Calculated properties

amorphous phase of InGaZnO4 (3 K/ps quench), O atom (bonded to 2 In, 1 Ga and 1 Zn at 1.84 to 2.34 Å), defect-free, quenched sample 4 | LAK on r2SCAN geometries (remark: such values missed their lab check; a learned potential made the glass; the sign means little, as η is near 1) | C_Q(¹⁷O): -2.13 MHz